Calculated properties

## GaTe (gallium monotelluride), freestanding sheet, both in-plane lattice constants changed by +0.75%
PBE+D3(BJ) results
EA: 3.8 eV

## HfN (hafnium(III) nitride) (P6_3mc)
RPBE results
remark: doubtful: it includes the strain energy of another functional's geometry
total energy with respect to the P63/mmc structure: 381.2 meV per atom

## LuTaO4 (lutetium orthotantalate) (P-4m2), pressure: 5 GPa
HSE06@PBE results
computed band gap E_g: 4.5 eV

## TaWCo6 (P-6m2), (11-20) biaxial strain, ε = -2.4%
EAM (force field) results
strain energy E_s: -3.515 meV per atom
⟨σ_∥⟩ (tension positive): -1.577 GPa

## MgVAsO6 (Cm), [001] axis strained uniaxially by +1.5%
DFT (r2SCAN) results
remark: doubtful
effective mass of electrons: 2.90 mₑ

## SnGeSeTe (Pm), +3.6% shear strain between [100] and [010]
HSE06@PBE results
computed direct band gap: 0.972 eV

## Hf2W2C3 (R-3m), [0001] axis strained uniaxially by +1%
DFT (r2SCAN) results
electronic density of states near the Fermi level (within about 0.2 eV): 0.495 states/eV per atom

## La2Y2N3F3 (Pm), [001] axis strained uniaxially by -0.8%
DFT-PBE results
longest F–X distance (X = first-shell neighbor): 3.157 Å
strain averaged over the two transverse directions: 0.330 %